Task: estimate the r2SCAN+rVV10//rev-vdW-DF2 result for the reaction Mo(C6H6)(CO)3* + O* → Mo(cyclo[CCHCHCHCHCH])(CO)3* + OH* on Mo(110) precovered with 9.1 O per nm² (1.75 nm² cell) (remark: the same calculation in rev-vdW-DF2 missed its lab check on clean surfaces' barriers; the barrier may be far too high, as the path may not begin at the reactant's lowest pose; the clean surface's cell may differ in width; it binds differently on the clean surface).
Answer: E_TS(covered) − E_TS(clean), both relative to the gas phase 1.79 eV

Q: What does r2SCAN+rVV10//rev-vdW-DF2 give for the formation of CHC* and adsorbed atomic carbon from CCHC* on rhodium (211) precovered with O at an areal density of 19.7 at./nm² (1.07 nm² cell) (remark: the same calculation in rev-vdW-DF2 missed its lab check on clean surfaces' barriers; the surface itself rearranges; the energy of spin polarization is rev-vdW-DF2's; may include a further rebuilding of the surface; the slab's lower magnetic state isn't used)?
A: The E_TS(covered) − E_TS(clean), both relative to the gas phase is 3.53 eV.